Calculations on CaZnSSe (space group P3m1) with DFT (LDA) yield an average volume per atom of 25.0 Å³/atom.